First-principles data

Crystal	Case	Theory	Remark	d(S–H) [angstrom]	d(S–Zn) [angstrom]	Length of the S-Hf bond to the adsorbed species [angstrom]	H···acceptor distance of the hydrogen bond donated to S [angstrom]	H···acceptor distance of the hydrogen bond accepted from S [angstrom]
cubic (zinc-blende) ZnS(110) with a 1:1 H2S:top-layer Zn ratio, one third of the H2S split to SH + H	surface S atom (bonded to H and Zn, and to Hf of the adsorbate; accepting an H bond from S, donating an H bond to S; level with the adsorbate-free surface's top heavy atom) beside reacted HfCl4 (turned into Cl4H2HfS (with H2S from the slab, on S and Zn)), adsorbed at an areal density of 0.82/nm²	r²SCAN+rVV10	the surface is metastable, as it has a lower form; other products may be lower	1.35	2.32	2.71	2.70	2.66